CuCd2GaSe4 [I-42m] by HSE06+D3 -> formation energy -0.62 eV per atom
W3MoS8 [P-6m2] by r2SCAN meta-GGA -> formation energy -0.92 eV per atom
Sr(AsF6)2 [P-4m2] by HSE06+D3 -> formation energy -2.62 eV per atom
Tm2Mn2Co15 [R-3m] by r2SCAN meta-GGA -> formation energy -0.13 eV per atom
ZnPo [F-43m] by B3LYP -> formation energy -0.53 eV per atom
LaMgNi2 [Pmma] by r2SCAN meta-GGA -> formation energy -0.22 eV per atom
BiGe4Te5 [Immm] by r2SCAN+rVV10 -> formation energy 0.00 eV per atom
NbMo [Cmmm] by r2SCAN meta-GGA -> formation energy -0.08 eV per atom